Task: estimate the LAK on r²SCAN geometries result for an O atom (bonded to 2 In and 1 Ga; 3.75 Å from the defect) at an O vacancy (charge +2; the missing O was bonded to 3 In and 1 Ga; nearest metals In at 1.9 Å, In at 2.2 Å, Ga at 2.4 Å, In at 2.6 Å and In at 3.3 Å) in amorphous In-Ga oxide (In:Ga = 3:1) (remark: such values missed their lab check; a learned potential made the glass).
Answer: ¹⁷O C_Q 4.20 MHz

Q: What does r²SCAN give for the 14 O atoms (those within 4 Å of the defect) at an O vacancy holding one H (charge -1; as H on metal; the missing O was bonded to 1 In and 2 Ga; nearest metals Ga at 1.4 Å, Ga at 1.6 Å, In at 2.4 Å, Ga at 2.8 Å and Ga at 3.4 Å) in amorphous ternary oxide containing indium and gallium in a mole ratio of 1 to 5 (remark: not checked against measurements; a learned potential made the glass; metals trap two of the electrons, and in HSE06 such forms are almost never as stable as charge +1; without the cell's charged background, about 0.2 eV higher per unit of positive charge)?
A: The mean initial-state ΔE<sub>B</sub>(O 1s) relative to the same atoms with no defect is -0.06 eV.

Task: estimate the r²SCAN+rVV10//rev-vdW-DF2 result for HCOOH adsorbed on a (110) molybdenum surface already carrying 2.3 acetylacetonate groups per square nanometer (1.75 nm² cell, acac: acetylacetonate) (remark: the same calculation in rev-vdW-DF2 missed its lab check on clean surfaces; the layer has a lower arrangement that the search missed; the clean surface's cell may differ in width).
Answer: change in E<sub>ads</sub> with respect to the pristine surface (positive = less strongly bound) 0.49 eV

Q: What does r²SCAN give for a recoiling Te atom in Sb2Te3 (tetradymite structure, bonded to 6 Sb, 140-atom cell at 0 K, at r2SCAN+rVV10's lattice, kicked about 3° off the line of one of its bonds, towards that neighbour, 3° from pointing at a bonded neighbour, 132° from the c axis, on a line that passes 0.2 Å from the Sb atom 3.2 Å ahead, one trajectory after a recoil of 9.09 eV) (remark: not checked against measurements)?
A: The maximum potential energy along the trajectory relative to the perfect crystal is 6.46 eV.

Task: estimate the DD-RSH-CAM result for Al-site Pd in ordered Ga<sub>0.125</sub>Al<sub>0.875</sub>N [No. 8] (atomically ordered alloy, substitution at the 2a Wyckoff site, 4 neighbouring N atoms, average site–N distance 1.90 Å).
Answer: ZPL energy for electron capture by the 0 charge state 3.13 eV, relaxation energy for electron capture in charge state 0 0.60 eV, mean phonon energy E<sub>ph</sub> for capture of an electron by the 0 charge state 85 meV, lower-bound estimate of the Huang–Rhys parameter S for electron trapping in charge state 0 7.0, classical nonradiative multiphonon (NMP) barrier for electron capture in charge state 0 2.69 eV and peak emission energy E<sub>em</sub> for electron capture at charge 0 (if radiative) 2.53 eV

Task: estimate the HSEsol result for a complex of Si-site Mg and Si-site Mg in quartz (SiO<sub>2</sub>) [No. 154] (most stable geometry for each charge state) (remark: depends on the cell's size; not checked against measurements).
Answer: trace of the relaxation volume tensor for q = -1, E<sub>F</sub> at the VBM 32.5 Å^3 and relaxation volume in charge state -1 with the Fermi level at the conduction band minimum 15.8 Å^3

Task: estimate the PBE0-D4//rev-vdW-DF2 result for the sublimation 1/2 Nb2(C3H9NSi)2(NMe2)6(s) → NbC9H27N4Si(g) (C3H9NSi has SMILES C[Si](C)(C)[N-2]) (hypothetical molecular crystal, P-1, primitive cell containing 6 f.u., structure prototype: the Ta analog) (remark: the same calculation in rev-vdW-DF2 missed its lab check on differences between like compounds).
Answer: E<sub>sub</sub> (no ZPE or thermal corrections) 100.8 kJ/mol and latent heat of sublimation at 298 K, estimated by subtracting 2RT from the static energy 95.8 kJ/mol

Task: estimate the r²SCAN result for CdSe [P63mc] (wurtzite structure, in tension along [10-10], other stresses relaxed).
Answer: true stress σ at a tensile strain of 22.5% 2.73 GPa

Task: estimate the r²SCAN ΔSCF on r²SCAN+rVV10 geometries result for a C atom (in C8H23N2Si; bonded to 3 H and C; 4.0 Å above the adsorbate-free surface's top heavy atom; one of 2 alike) of reacted SiH2(NEt2)2 (turned into C8H23N2Si (with H from the slab, on Ru)) on Ru(0001) with 1 ML of H in fcc sites (adsorbed at an areal density of 0.63/nm²) (remark: not checked against measurements; other products may be lower).
Answer: initial-state part of the C 1s shift (relative to C bonded to 3 H and C in gaseous SiH2(NEt2)2, after adding the adsorbate-free surface's work function) 2.01 eV

Q: What does r²SCAN give for a Ga atom (bonded to 4 O; 2.80 Å from the defect) at interstitial H (charge +1; as a hydroxyl; nearest metals Zn at 2.4 Å, Ga at 2.7 Å, Zn at 2.8 Å, Ga at 2.8 Å and Zn at 2.9 Å) in low-density a-InGaZnO<sub>4</sub> model with ρ = 5.53 g·cm⁻³ (remark: such values missed their lab check; a learned potential made the glass; the sign means little, as η is near 1)?
A: The ⁷¹Ga quadrupolar coupling constant C_Q is 15.3 MHz and the quadrupole asymmetry parameter η is 0.96.

Q: What does harmonic transition-state theory on RPBE//rev-vdW-DF2 give for the reaction Ir(CH2CHCHCH2)(Cp)* → Ir(cyclo[CCHCHCHCH])(CH2CHCHCH2)* + H* on Ir(111) precovered with 5.6 CO per nm² (surface cell area 1.61 nm²) (remark: the barrier may be too low, as DFT didn't follow the whole path; may be too fast, as any rise to the separated fragments isn't counted; the reactant is unbound in this method, so this means little)?
A: The log10 of the forward rate coefficient in s⁻¹ at 200 °C is 8.0, the log10 of the forward rate coefficient in s⁻¹ at 300 °C is 8.8 and the log10 of the forward rate coefficient in s⁻¹ at 400 °C is 9.5.

Task: estimate the RPBE//rev-vdW-DF2 result for the reaction CHCCHCHCHCCH* + O* → CHCCHCHCHCC* + OH* on the Rh(100) surface.
Answer: activation barrier with respect to the separately adsorbed reactants 1.36 eV

Q: What does rev-vdW-DF2//r²SCAN+rVV10 give for the reaction Cu(HCOO)* → Cu vacancy + Cu(HCOO)(g) at a top Cu atom (originally bonded to 3 Cl) on (110)-oriented CuCl surface (1.60 nm² surface cell) (remark: not checked against measurements; the whole slab distorted, so it may not be the real surface)?
A: The energy change on desorption of the etch product is 2.54 eV.

Task: estimate the r²SCAN+rVV10 result for the band of the Mo-O stretch of O bonded to Mo and two Ti (one mode per cell) at the reacting site before the step MoO2Cl* → MoO2* + Cl* (earlier: MoO2Cl2 dissociates at its bond to Cl) on bare anatase TiO2(101) (1.2 nm² cell) (remark: not checked against measurements).
Answer: IR band intensity per simulation cell (electric field along the surface normal) 69 km/mol

Task: estimate the PBE0-D3(BJ)//ωB97X-D3(BJ) result for the gas-phase ion-pair formation e⁻ + CrO2(OiPr)2 → CrO(OiPr)2⁺ + O⁻ + e⁻ (remark: not checked against measurements; the double hybrid and the other functionals disagree).
Answer: thermochemical reaction threshold ΔE(0 K) 10.86 eV

Q: What does binary-encounter-Bethe (BEB) theory on G0W0 levels//ωB97X-D3(BJ) give for gaseous Ni(dmamp)2 (name: bis(1-dimethylamino-2-methyl-2-propoxo)nickel) (remark: not checked against measurements)?
A: The peak value of the total electron ionisation cross-section Q<sub>ion</sub> is 48.5 Å² and the electron energy E<sub>max</sub> at peak ionization cross section is 80 eV.